Calculated properties

ErOsB2 in Pnma, no. 62, osmium-189 Mössbauer spectra | r2SCAN meta-GGA | δ(Os) relative to the ¹⁸⁹Ir source: -0.06 mm/s
Gd3OsO7 in Amm2, 189Os Mössbauer spectrum | r2SCAN meta-GGA | δ(Os) relative to the ¹⁸⁹Ir source: -0.14 mm/s